With r2SCAN shifted to the HSE06 gap, we obtain for YNbPt2Sn2 (Pmn21) a refractive index at 589 nm (along a) of 5.78, a refractive index at 589 nm (along b) of 5.37 and a refractive index at 589 nm (along c) of 5.51.
With r2SCAN+U shifted to the HSE06 gap, we obtain for NiPd3O6 (Cmmm) a refractive index at 589 nm (along a) of 4.03, a refractive index at 589 nm (along b) of 4.22 and a refractive index at 589 nm (along c) of 3.75.
Calculations on NH4HPO3F (P-1) with r2SCAN+rVV10 shifted to the HSE06 gap yield a refractive index at 589 nm (at 55° from a) of 1.49, a refractive index at 589 nm (at 23° from c) of 1.51 and a refractive index at 589 nm (at 42° from b) of 1.55.
With r2SCAN shifted to the HSE06 gap, we obtain for Sn2Ca5N6 (C2/m, monoclinic) a refractive index at 589 nm (at 33° from a) of 2.41, a refractive index at 589 nm (along b) of 2.56 and a refractive index at 589 nm (at 36° from c) of 2.56.
With r2SCAN+rVV10 shifted to the HSE06 gap, we obtain for C9H21ClF3N3Si (R3c) a refractive index at 589 nm (across c) of 1.60 and a refractive index at 589 nm (along c) of 1.59.
Calculations on Ni6Na5O12 (P1, triclinic) with r2SCAN+U shifted to the HSE06 gap yield a refractive index at 589 nm (at 41° from b) of 2.24, a refractive index at 589 nm (at 17° from a) of 2.85 and a refractive index at 589 nm (at 44° from c) of 2.90.
With r2SCAN+rVV10 shifted to the HSE06 gap, we obtain for PdSBrCl (P-1, triclinic) a refractive index at 589 nm (at 26° from a) of 2.52, a refractive index at 589 nm (at 38° from b) of 2.80 and a refractive index at 589 nm (nearly perpendicular to the ab plane) of 3.18.
Calculations on C14H14N4 (P-1, triclinic) with r2SCAN+rVV10 shifted to the HSE06 gap yield a refractive index at 589 nm (at 10° from b) of 1.54, a refractive index at 589 nm (at 38° from a) of 1.89 and a refractive index at 589 nm (at 53° from c) of 2.12.
Calculations on RbFrTe5 (Cm, monoclinic) with r2SCAN+rVV10 shifted to the HSE06 gap yield a refractive index at 589 nm (nearly perpendicular to the bc plane) of 2.01, a refractive index at 589 nm (along b) of 4.56 and a refractive index at 589 nm (at 7° from c) of 4.94.
Calculations on Gd4O4Se3 (Amm2) with r2SCAN shifted to the HSE06 gap yield a refractive index at 589 nm (along a) of 4.72, a refractive index at 589 nm (along b) of 2.45 and a refractive index at 589 nm (along c) of 2.34.
With r2SCAN+U shifted to the HSE06 gap, we obtain for V3O5F (Pc, monoclinic) a refractive index at 589 nm (at 8° from c) of 2.73, a refractive index at 589 nm (nearly perpendicular to the bc plane) of 3.24 and a refractive index at 589 nm (along b) of 3.28.
With r2SCAN+rVV10 shifted to the HSE06 gap, we obtain for Al2Se2ICl (Cm, monoclinic) a refractive index at 589 nm (at 55° from a) of 2.06, a refractive index at 589 nm (along b) of 2.15 and a refractive index at 589 nm (at 28° from c) of 2.17.
Calculations on NbTeS4 (P-1, triclinic) with r2SCAN+rVV10 shifted to the HSE06 gap yield a refractive index at 589 nm (at 52° from b) of 2.53, a refractive index at 589 nm (at 40° from b) of 2.93 and a refractive index at 589 nm (at 22° from c) of 3.34.
With r2SCAN shifted to the HSE06 gap, we obtain for SnO2 (I4/m) a refractive index at 589 nm (across c) of 1.80 and a refractive index at 589 nm (along c) of 1.88. When SnO2 (cassiterite, P42/mnm) is measured, the refractive index is 1.997 (single crystal, at 589 nm, in the basal plane) and the refractive index is 2.0972 (single crystal, at 585 nm, along c).
With r2SCAN+rVV10 shifted to the HSE06 gap, we obtain for C4H4N6O7 (P-1, triclinic) a refractive index at 589 nm (at 49° from b) of 1.65, a refractive index at 589 nm (at 8° from c) of 1.68 and a refractive index at 589 nm (at 42° from a) of 1.88.
Calculations on NpPbLi2S4 (P2/m, monoclinic) with r2SCAN shifted to the HSE06 gap yield a refractive index at 589 nm (nearly perpendicular to the bc plane) of 2.66, a refractive index at 589 nm (along b) of 2.82 and a refractive index at 589 nm (at 5° from c) of 2.91.